When the insertion SiBr4(g) + SiHCl(g) → SiHBrClSiBr3(g) is calculated with ωB97M-V//ωB97X-D3(BJ) (remark: this method missed its lab check on activation energies), the enthalpy of activation at 298 K (singlet pathway, from separated reactants) is 9.0 kJ mol⁻¹.
When a single Ni adatom at a B step (with a triangular microfacet) of Pd(111) is calculated with transition-state theory on r2SCAN+rVV10 with PBEsol's prefactor (remark: this method missed its lab check on barriers; the slab's magnetism may be an artefact), the rate constant k(25 °C) per path for descent of the step by hopping is 0.28 s⁻¹, the rate constant k(100 °C) per path for descent of the step by hopping is 120 s⁻¹, the rate constant k(250 °C) per path for descent of the step by hopping is 110000 s⁻¹ and the rate constant k(400 °C) per path for descent of the step by hopping is 4.9e+06 s⁻¹.
When cobalt substituting for boron (Co_B) in hafnium diboride (No. 191) is calculated with r2SCAN, the q_Bader(Co) is -1.03 e, the magnetic moment on the Co atom is 0 μ_B, the relaxation volume is 9.3 Å3 and the minimum Co-B distance is 1.92 Å.
We ran RPBE at r2SCAN's lattice on the silicon–carbon complex (Si_Hf–C_O) in ordered Hf0.5Zr0.5O2 (No. 7) (polar orthorhombic phase, Hf and Zr in alternate (001) planes, charge -2, at a 4-fold site of O, C1 symmetry, local vibrational mode: the 2nd highest of 3) (remark: its lab check passed, but had no case like this; the structure may be metastable in r2SCAN) and found that its harmonic vibrational frequency is 821 cm^-1.
When a surface Al atom (bonded to 3 N; 2.1 Å below the adsorbate-free surface's top heavy atom) beside intact adsorbed GaMe3 on AlN(0001), with three F for every four top Al atoms (coverage 1.00 per nm²) is calculated with HSE06 ΔSCF on r2SCAN+rVV10 geometries (remark: its lab check passed, but had no case like this; the slab has an unscreened polarization field; the slab's own field lowers the top's lines by roughly 0.55 eV against the substrate's; at best metastable, as a reacted form is lower; a bond of the surface opens), the aluminum 2p3/2 core-electron binding energy shift (ΔCEBE) from the same level in the substrate is 0.78 eV.
We ran r2SCAN+rVV10 on the reaction N-SiF3* + NH3 → N-SiF2(NH2)* + HF (co-reactant's ligand exchange; following N-H* + SiF4 → N-SiF3* + HF; the grafted Si is bonded to one NH of the surface) on β-Si3N4(0001) surface with 6.0 NH2/nm² and 6.0 NH/nm² (1.50 nm² cell) and found that its ΔZPE (adsorbed reactants → transition state) is -0.14 eV, its ΔZPE (separated reactants → transition state) is 0.04 eV, its ZPE correction to E_ads (before reaction) is 0.17 eV and its ΔE_ZPE of reaction, separated products minus separated reactants is -0.04 eV.
When the conversion of gaseous PtF6 + Al(CH3)3 into solid Pt and gaseous AlF3 + 3 CH3F is calculated with rev-vdW-DF2 (remark: this method missed its lab check, putting depositions too far uphill), the reaction energy (electronic) is -10.98 eV, the Gibbs free energy of reaction at 200 °C and 1 bar partial pressure of each gas is -11.98 eV, the Gibbs free energy of reaction at 300 °C and 1 bar partial pressure of each gas is -12.20 eV and the Gibbs free energy of reaction at 400 °C and 1 bar partial pressure of each gas is -12.42 eV.
When interstitial chlorine diffusion in niobium carbide (No. 225) (at rest Cl takes a site of C and pushes that atom out, at the highest saddle for diffusion in three dimensions, Cl next to 4 C and 3 Nb) is calculated with r2SCAN (remark: rough, from a coarse k-mesh), the relaxation volume is 22.7 Å3.
We ran r2SCAN on HSE06 geometries on ruthenium substituting for germanium (Ru_Ge) in tetragonal germanium dioxide (charge +1, spin 3/2, about D2h symmetry, nucleus: O with 2 Ge at 1.89 Å and 1 Ru at 1.94 Å, 1.94 Å from the atom with the most spin, mean of 2 alike) and found that its ¹⁷O quadrupole coupling constant is 6.96 MHz and its site spin magnetisation (Voronoi-cell integration) is 0.095 electrons.
When C on O's site next to Ti on Hf's site in HfO2 (Pca21) (charge -1, spin 1/2, on the O site with 3 Hf at a mean 2.10 Å, about C1 symmetry, nucleus: Ti with 1 C at 1.89 Å and 6 O at 2.07 to 2.38 Å, part of the defect, 1.89 Å from the atom with the most spin) is calculated with DD-PBE0 on HSE06 geometries (remark: not checked against measurements; this charge is never the stable one; the electron may be partly the host's own), the e²qQ/h of ⁴⁷Ti is -52.6 MHz.
When an ordered monolayer of the phosphonic acid C10H6F17O3P (R-PO(OH)2 → RPO3H* + ½ H2, R = 1H,1H,2H,2H-perfluorodecyl) on clean Ru(0001) (3.17 molecules per nm², 2 per cell) is calculated with optB88-vdW on rev-vdW-DF2 geometries (remark: not checked against measurements; noisy by about 0.05 eV), the bare-surface work function Φ0 is 5.32 eV.
We ran harmonic transition-state theory on r2SCAN+rVV10//rev-vdW-DF2 on the elementary step SiH2I2* → SiH2I* + I* on RuSi(110) (CsCl structure, Ru/Si termination) precovered with 14.4 Si nm⁻² (0.97 nm² cell) (remark: the same calculation in rev-vdW-DF2 missed its lab check on clean surfaces' barriers; the surface itself rearranges) and found that its log10 of the site-normalized backward rate constant in s⁻¹ at unit coverages, 300 °C is 0.8.
When an O vacancy with added N (charge +4; spin moment 1 μB; 6.9 Å into the amorphous In3GaZn2O8 from the interface; nearest its centre are N at 0.0 Å, O at 1.3 Å and O at 1.4 Å) in a stack of a-Al2O3/a-In3GaZn2O8 stack is calculated with PBEsol on HSE06 geometries (remark: atoms' shifts narrowly missed their lab check; one small model of the interface; includes a wider rearrangement of the stack; an unsure alignment; atoms move off their sites), the initial-state In 3d binding energy shift due to the defect, for a single atom 3.4 Å from the defect centre is 0.44 eV, the initial-state O 1s binding energy shift due to the defect, for a single atom 3.5 Å from the defect centre is 0.90 eV, the initial-state O 1s binding energy shift due to the defect, for a single atom 3.7 Å from the defect centre is 0.57 eV and the initial-state In 3d binding energy shift due to the defect, for a single atom 3.8 Å from the defect centre is 0.28 eV.
When monoclinic (P21/c) ZrO2 with Sr on 6.25% of the cation sites and Nb on 12.5% of the cation sites (stress-free, one quasi-random Zr26Nb4Sr2O64 cell) is calculated with PBEsol (remark: not checked against measurements), the E − E_Pca2_1 is -59.8 meV per formula unit.
When H diffusion along the coincidence interface of Mo(110) with Ti-terminated TiN(111) (matched at 14:13 surface cells, rotated by 0.8°, TiN strained by 0.2% and -2.7%) is calculated with PBEsol (remark: the same calculation in r2SCAN missed its lab check; an idealized interface), the E(substitutional H) − E(most stable H state there) is 2.59 eV and the energy difference between interstitial H and the most stable state of H there is 0.00 eV.
When a Ga atom (bonded to 4 O; 3.24 Å from the defect) at interstitial H (charge -1; as H on metal; nearest metals Ga at 1.6 Å, Zn at 1.8 Å, Ga at 2.8 Å, Ga at 2.9 Å and In at 3.1 Å) in amorphous In-Ga-Zn oxide (In:Ga:Zn = 1:4:1) is calculated with r2SCAN (remark: such values missed their lab check; a learned potential made the glass; usually not the lowest form at this charge; includes a lasting rearrangement of the glass; the sign means little, as η is near 1), the C_Q(⁷¹Ga) is 12.8 MHz and the asymmetry parameter η of the electric field gradient tensor is 0.91.
When the germanium–germanium complex (Ge_Zr–Ge_Zr) in monoclinic zirconia (charge -2) is calculated with r2SCAN (remark: such values missed their lab check), the ΔEB(O 1s) w.r.t. perfect bulk (initial-state approx., 1 atom, 3.1 Å from defect center) is -0.87 eV, the ΔEB(O 1s) w.r.t. perfect bulk (initial-state approx., 1 atom, 3.3 Å from defect center) is -0.80 eV, the ΔEB(O 1s) w.r.t. perfect bulk (initial-state approx., 1 atom, 3.4 Å from defect center) is -1.01 eV, the ΔEB(O 1s) w.r.t. perfect bulk (initial-state approx., 1 atom, 3.7 Å from defect center) is -0.16 eV, the ΔEB(O 1s) w.r.t. perfect bulk (initial-state approx., 1 atom, 3.8 Å from defect center) is 0.02 eV and the ΔEB(O 1s) w.r.t. perfect bulk (initial-state approx., 1 atom, 3.9 Å from defect center) is -0.28 eV.
We ran ωB97X-D3(BJ) on the gas-phase abstraction Ru(MeCp)2 + NH2 → Ru(cyclo[C(CH2)CHCHCHCH])(MeCp) + NH3 and found that its Ru Hirshfeld charge (first product) is 0.30 e, its r_N–H (new bond in product 2) is 1.01 Å, its Mayer bond order between the newly bonded N and H atoms in the second product is 1.00 and its Hirshfeld (stockholder) charge on the second product's N atom is -0.33 e.
We ran PBE0-D3(BJ)/SMD//B3LYP-D4 with no outer waters on the aqueous conversion of [Sn(NO3)2(H2O)2] (roughly pentagonal pyramidal, singlet, ligand bound by 4 O) to [Sn(NO3)2(H2O)] (seesaw, singlet, ligand bound by 3 O) (balanced by liquid water; ligand, in any protonation state: nitrate) (remark: not checked against measurements) and found that its standard Gibbs energy change (ΔG°, 25 °C) is -5.0 kJ mol⁻¹.
When the polar Pca2₁ phase of Hf0.5Zr0.5O2 with 6.25 cat.% Ba and compensating vacancies on 3.12% of O sites ((111) film at 0% biaxial strain, one quasi-random Hf15Zr15Ba2O62 cell, single domain, axis 1 the long one and 3 along the polarization as counted from fluorite) is calculated with r2SCAN+rVV10, the electronic (clamped-ion) part of the piezoelectric coefficient e33 is 0.55 C/m2, the internal-strain contribution to the piezoelectric constant e33 is -2.15 C/m2 and the unrelaxed-ion elastic constant C33 is 406 GPa.
We ran RPBE on rescaled r2SCAN geometries on the Cu-N pair (Cu on Mo's site and interstitial N) in Mo (Im-3m) (108-site supercell, 3.52 Å apart, sharing 2 host neighbours, N beside 6 Mo) (remark: not checked against measurements; the interaction reaches far, so further shells and periodic images may matter) and found that its Eb (positive if bound) is 0.217 eV.
When an isolated Al2O3(-201) slab of 6 cation layers built from the θ phase (C2/m) (indexed on a 11.8 × 2.9 × 5.6 Å cell, 2×1 cell, with 2 HF taken up on each face per 41 Å² cell) is calculated with r2SCAN+rVV10 (remark: not checked against measurements), the interlayer spacing between cation layers 1 and 2 (numbered from the surface, averaged over both faces) is 1.837 Å, the interlayer spacing between cation layers 2 and 3 (numbered from the surface, averaged over both faces) is 2.767 Å and the interlayer spacing between cation layers 3 and 4 (numbered from the surface, averaged over both faces) is 1.763 Å.
We ran r2SCAN + T-matrix on substitutional B on the Zn site in sphalerite zinc telluride (charge state +1) (remark: not checked against measurements; the defect's scattering is probably a little low; a charged defect's resonance can depend on the cell's size) and found that its minimum resonant phonon-scattering frequency, sharp or broad, from the phase shifts δ(ω) is 2.5 THz.
When the elementary step SiHCl3* → SiCl3* + H* on NiSi(111) (Ni/Si termination) precovered with 1.9 cyclopentadienyl (Cp) per nm² (1.54 nm² cell) is calculated with harmonic transition-state theory on optB88-vdW//rev-vdW-DF2 (remark: the same calculation in rev-vdW-DF2 missed its lab check on clean surfaces' barriers; the saddle is mainly another motion than the bond's breaking; may be too fast, as any rise to the separated fragments isn't counted), the decadic logarithm of the forward rate coefficient in s⁻¹ at 200 °C is 9.2, the decadic logarithm of the forward rate coefficient in s⁻¹ at 300 °C is 9.6, the decadic logarithm of the forward rate coefficient in s⁻¹ at 400 °C is 10.0 and the log10 of the unblocked reaction probability per gas-surface encounter at 300 °C (no blocking by the layer) is -0.7.